Calculated properties

## Co (cobalt) [P6₃/mmc], (0001) cleavage through a layer of substitutional Pd on Co sites, palladium sheet concentration 4.78/nm², equivalent to 1 in every 4 primitive planar cells, neutral supercell, split at an interlayer distance of 1.98 Å
r2SCAN on rescaled PBEsol geometries results
remark: not checked against measurements
change in work of separation per Pd solute atom vs. the undoped crystal, without surface relaxation: -0.48 eV
maximum traction under rigid separation (estimated at the PBEsol peak-traction opening): 31.5 GPa
estimated change in peak cohesive stress (σ_max − σ_max,pure)/σ_max,pure at the PBEsol peak-traction opening: -9.2 %

## ZrGeTe [P4/nmm], relaxed using the r2SCAN functional
hybrid DFT (HSE06) results
Sharvin conductance per unit area through the (001) plane: 0.0721 ×10¹⁵ S/m²
Sharvin conductance per unit area through the (100) plane: 0.297 ×10¹⁵ S/m²
Sharvin conductance per unit area through the (110) plane: 0.275 ×10¹⁵ S/m²
Sharvin conductance per unit area through the (101) plane: 0.282 ×10¹⁵ S/m²
Sharvin conductance per unit area through the (111) plane: 0.267 ×10¹⁵ S/m²

## CH₂* + O* → CH* + OH* on Mo(110)
optB88-vdW//rev-vdW-DF2 results
remark: not checked against measurements
reaction energy relative to isolated adsorbed species, without coadsorbate interactions: 0.35 eV

## amorphous InGaZnO4 with 6.9 OH per nm², aniline adsorbed, 1.16 nm² cell
ωB97M-V//r2SCAN+rVV10 results
remark: not checked against measurements; one patch of a glass that a learned potential made; the slab has a lower form
ΔE_ads for the molecularly adsorbed state (negative = stable): -1.28 eV

## polar orthorhombic Hf₀.₅Zr₀.₅O₂ (space group 29) with cation-site Ga at 6.25% and compensating O vacancies on 1.56% of the O sublattice, (001)-oriented film at -3% biaxial strain, single Hf₁₅Zr₁₅Ga₂O₆₃ special quasirandom structure
r2SCAN+rVV10 results
average effective coordination number of O: 3.4
mean bond distance of O to its bonded neighbours: 2.101 Å

## AlN (aluminum nitride) [P6₃mc], ordered substitutional alloy with B occupying 1/6 of the Al sites, B4 parent lattice, cell formula Al₅BN₆, cell symmetry P31m, total charge 0, tensile axis [0001], uniaxial stress conditions
DFT (r2SCAN) results
remark: on a k-mesh that may miss the band edges; past the peak, where the crystal may have given way
theoretical energy gap Eg at 9.1% elongation (top of the filled states to bottom of the empty states, vanishing if the solute adds free electrons or holes): 4.43 eV

## amorphous HfO2 with 6.7 OH per nm², reaction O-H* + HfI4 → O-HfI3* + HI at a full inhibitor layer of acetylacetone (enol) (bound by Hacac + OH* → C5H7O2* + H2O; 3.3 per nm²), 1.19 nm² cell
ωB97M-V//r2SCAN+rVV10 results
remark: not checked against measurements; a surface atom is drawn up, over an unknown barrier; an unconfirmed saddle; one patch of a glass that a learned potential made
apparent activation energy relative to the separated reactants: 0.62 eV
energy barrier with respect to the adsorbed state: 1.29 eV
increase in TS energy caused by the inhibitor, relative to the uninhibited surface, each at its best site: 2.88 eV

## Gd substituting for Hf paired with an O vacancy at the 180° domain wall on (010) in polar orthorhombic (Pca2₁) HfO₂, opposite sign of tetragonal distortion in the two domains, no polar-layer offset, local Pbca structure, defect of charge +1 at fractional coordinates (0, 0, 0) and (0.25, -0.25, -0.25) of the paraelectric parent, 3-coordinated oxygen site, wall area 53 Å² per defect
PBEsol on r2SCAN+rVV10 geometries results
remark: not checked against measurements; the defect partly reverses its neighbours; the defect changes its form as the wall passes; a layer can be half reversed, so the wall's places are only nominal; the defect's form is only metastable; uncorrected for its images' field, which can attract the wall
Eb to the domain wall (positive if attractive): -0.055 eV

## reaction TiI4* + Si* → TiI3* + SiI* on Si-terminated C54-TiSi2(111)
harmonic transition-state theory on optB88-vdW//rev-vdW-DF2 results
remark: the same calculation in rev-vdW-DF2 missed its lab check on barriers
lg(k_rev/s⁻¹) at 300 °C, site-normalised, unit coverages: 6.5

## orthorhombic Ni₄B₃
optB88-vdW//rev-vdW-DF2 results
remark: not checked against measurements
E_f: -0.23 eV/atom
observed: formation enthalpy -179.1 kJ/mol (orthorhombic, 298 K)

## SiI2OC(CH3)(CHC(CH3)(O)) adsorbed on Si-terminated MnP-type RhSi(011) (axes b < a < c)
RPBE//rev-vdW-DF2 results
remark: the same calculation in rev-vdW-DF2 missed its lab check
formation energy, gas references CH₄, H₂O, SiH₄, HI and H₂: 3.77 eV

## isolated neutral Rb–Cs atom pair, lowest electronic state found, interaction energy divided by the bare nuclear Coulomb repulsion
scalar-relativistic r2SCAN results
remark: not checked against measurements
screening function at r = 0.35 Å: 0.0954
screening function at r = 0.4 Å: 0.0748
screening function at r = 0.45 Å: 0.0599
screening function at r = 0.5 Å: 0.0493
screening function at r = 0.6 Å: 0.0346
screening function at r = 0.7 Å: 0.0241

## isolated slab with 6 metal-atom layers built from bulk P21/c ZrO₂ in the (001) orientation, 27 Å² surface cell, 1 × (one O swapped for 2 F) on each of the top and bottom faces
r2SCAN+rVV10 results
remark: not checked against measurements
mean cation–F bond length for 2-coordinate F at the surface: 2.15 Å
mean QTAIM charge of surface F with 2 nearest-neighbour cations: -0.76 e
mean cation–O bond length for 2-coordinate O at the surface: 1.96 Å
mean QTAIM charge of surface O with 2 nearest-neighbour cations: -1.22 e
mean cation–O bond length for 3-coordinate O at the surface: 2.11 Å
mean QTAIM charge of surface O with 3 nearest-neighbour cations: -1.31 e

## gas-phase dissociative ionization e⁻ + InH3(OMe2) → InH2(OMe2) + H⁺ + 2 e⁻
B2GP-PLYP-D3(BJ)//ωB97X-D3(BJ) results
remark: not checked against measurements
0 K thermochemical limit for the reaction: 16.63 eV

## wurtzite Al0.67Sc0.33N with Gd on 12.5% of the cation sites, stress-free, one quasi-random Al26Sc16Gd6N48 cell
DFT-PBEsol results
remark: the same calculation in r2SCAN+rVV10 missed its lab check
high-frequency dielectric constant perpendicular to the c axis: 5.89
high-frequency dielectric constant parallel to the c axis: 6.17

## Al2O3 [R-3c], corundum-type structure, in compression along [0001], other stresses relaxed
DFT-PBEsol results
true compressive stress at 12% compression: 51.8 GPa
true compressive stress at 14% compression: 60.8 GPa
true compressive stress at 16% compression: 69.2 GPa
true compressive stress at 18% compression: 78.6 GPa
true compressive stress at 20% compression: 86.8 GPa
true compressive stress at 22% compression: 96.4 GPa